In incorporated on the Ge sublattice (site 3 of 4) in ordered Ge$_{0.7}$Si$_{0.3}$ (space group I-4m2) (on 1 of 21 sublattice sites) was studied in PBEsol, where its energy of substitution equals 0.85 eV.

Within TASK, the (001) surface of BaCdS$_{2}$ (barium cadmium sulfide) (space group Pnma) (13.8 Å thin film) is found to have an EA of 2.75 eV.

An isolated sheet of HfZrTaSe$_{6}$ (hafnium zirconium tantalum selenide) was studied in HSE06, where its DOS near E$_{F}$ (about ±0.4 eV) equals 0.325 states/eV per atom.

Within HSE06, L21 GaCo$_{2}$Nb is found to have a computed VBM–CBM gap of 0.00 eV.